First-principles data

CuSe [F-43m] (on the lattice of CuS) was studied in DFT-PBEsol, where its mean distance to the nearest neighbour equals 2.221 Å and its mean distance from the Se site to its 4 nearest neighbours equals 2.221 Å. Within DFT-PBE, LiH [Fm-3m] (+3% uniaxial strain along [110], other dimensions held) is found to have a mean distance to the nearest neighbour of 1.999 Å, a shortest distance from H to its first shell of neighbours of 1.999 Å and a longest distance from H to its first shell of neighbours of 2.029 Å. Within DFT-PBEsol, MgGeSb2 [R3m] (on the lattice of MgSnSb2) is found to have a mean distance to the nearest neighbour of 2.722 Å and a mean distance from the Ge site to its 4 nearest neighbours of 2.802 Å. Within DFT-PBEsol, Hf₂O₈TiV [Pm, no. 6] ((010) biaxial strain, ε∥ = +2.25%, ε⊥ = 0) is found to have a mean distance to the nearest neighbour of 1.892 Å, a shortest distance from Hf to its first shell of neighbours of 1.936 Å and a longest distance from Hf to its first shell of neighbours of 2.191 Å. Within PBE+D3(BJ), WNbS2Se2 [P3m1] (+3% biaxial strain in the (0001) plane, other dimensions held) is found to have a mean distance to the nearest neighbour of 2.501 Å, a shortest distance from S to its first shell of neighbours of 2.450 Å and a longest distance from S to its first shell of neighbours of 2.466 Å. ordered Sn₀.₅Si₀.₅O₂ [P2, no. 3] ([100] axis strained by +3%, remaining dimensions unchanged) was studied in DFT-PBEsol, where its mean distance to the nearest neighbour equals 1.721 Å, its shortest distance from Si to its first shell of neighbours equals 1.628 Å and its longest distance from Si to its first shell of neighbours equals 1.651 Å. Within rVV10, orthorhombic tin selenide [Pnma, no. 62] (shear strain of +1.2% between the [001] and [100] directions) is found to have a mean distance to the nearest neighbour of 2.813 Å, a shortest distance from Sn to its first shell of neighbours of 2.811 Å and a longest distance from Sn to its first shell of neighbours of 2.854 Å. Cu₂HfSi₄Zr [P4mm, no. 99] ((001) biaxial strain, ε∥ = +2%, ε⊥ = 0) was studied in DFT-PBE, where its mean distance to the nearest neighbour equals 2.587 Å, its shortest distance from Hf to its first shell of neighbours equals 2.793 Å and its longest distance from Hf to its first shell of neighbours equals 3.029 Å. CdN₂Si [P6̄m2, no. 187] (keeping the ZnSiN₂ lattice) was studied in r2SCAN+D3(BJ), where its mean distance to the nearest neighbour equals 1.802 Å and its mean distance from the Cd site to its 3 nearest neighbours equals 1.802 Å. Within DFT (r2SCAN), a 2D sheet of MoO₃ (molybdenum trioxide) (-2% in-plane biaxial strain) (remark: doubtful) is found to have a mean distance to the nearest neighbour of 1.754 Å. Within rVV10, AlAsB₂N₂ [Cm, no. 8] (keeping the AlB₂N₂P lattice) is found to have a mean distance to the nearest neighbour of 1.594 Å and a mean distance from the As site to its 2 nearest neighbours of 1.974 Å. Within DFT-PBE, W₂N (ditungsten nitride) [P3̄1m, no. 162] ((0001) biaxial strain, ε∥ = +2%, ε⊥ = 0) is found to have a mean distance to the nearest neighbour of 2.107 Å, a shortest distance from W to its first shell of neighbours of 2.093 Å and a longest distance from W to its first shell of neighbours of 2.156 Å.